Calculated properties

cubic RuTi [Pm-3m], Mo on the Ru site (Mo_{Ru}) / RPBE on r2SCAN geometries (remark: not checked against measurements) / solution energy of Mo relative to bulk Mo and bulk Ru 0.94 eV
gas-phase dissociative electron attachment e⁻ + LaEtCl2 → LaEtCl + Cl⁻ / ωB97M-V//ωB97X-D3(BJ) (remark: not checked against measurements) / thermochemical threshold E_th(0 K) 1.89 eV
free-standing (112) slab of tetragonal (P42/nmc) Hf0.5Zr0.5O2 with 3 cation layers, clean symmetry-constrained slab with alternating Hf and Zr planes, indexed to a 3.6 Å × 3.6 Å × 5.2 Å cell / r2SCAN+rVV10 (remark: not checked against measurements; keeps its phase only while its symmetry is held; the k-mesh can miss a band edge) / mean electron affinity χ of the two faces, referenced to the bulk conduction band minimum 1.74 eV
otherwise hydrogen-terminated Si(110) surface, reaction SiH3CH3(g) → SiH2CH3* + H* (dissociative adsorption) at two bonded surface atoms (bare Si and bare Si), 1.25 nm² surface cell / transition-state theory on RPBE//r2SCAN+rVV10 (remark: r2SCAN+rVV10 missed its lab check on barriers) / log10 of the rate in s⁻¹ per unoccupied site for gas-phase reactant at 1 Torr crossing the barrier at 400 °C -2.7 / log10 of the rate in s⁻¹ per unoccupied site for gas-phase reactant at 1 Torr crossing the barrier at 600 °C -1.7 / log10 of the rate in s⁻¹ per unoccupied site for gas-phase reactant at 1 Torr crossing the barrier at 800 °C -1.0 / log10 of the rate in s⁻¹ per unoccupied site for gas-phase reactant at 1 Torr crossing the barrier at 1000 °C -0.6